Calculated properties

an extra Co atom in densified amorphous SiO2, charge +2, mean over cells' lowest sites
functional: r²SCAN
remark: the glass is a bond-switching model
Bader charge of Co: 1.43 e
net spin moment: 3 μB

bare Co(0001) slab, surface Co atom (bonded to 9 Co, and to In of the adsorbate; level with the adsorbate-free surface's top heavy atom; one of 2 alike) beside reacted InCl3 (split into In (on Co) and 3 × Cl (on Co)), coverage 1.19 per nm²
functional: r2SCAN on r2SCAN+rVV10 geometries
remark: other products may be lower
Bader charge of Co (ground state): -0.18 e
Bader charge of Co (with the core hole, counting its charge): -0.24 e
local spin moment of Co (ground state): 1.70 μB
local spin moment of Co (with the core hole): 0.42 μB